First-principles data

compound & case & functional & remark & (0/2-) level's depth below the conduction band minimum [eV] & (0/1-) level's depth below the conduction band minimum [eV] & (1-/2-) level's depth below the conduction band minimum [eV] \\
\hline
molecular O$_2$ at an interstitial site in a-InGaZnO$_4$ generated with a cooling rate of 3 K/ps & at a site beside a void where it rests at charge 0 as a triplet O2 molecule, with O bonded to In at 2.58 Å, and O bonded to no metal & HSE06 (relaxed in HSE06) & a learned potential made the glass; not checked against measurements, and a related check on crystals missed; one site in one model & 0.84 & 0.98 & 0.70 \\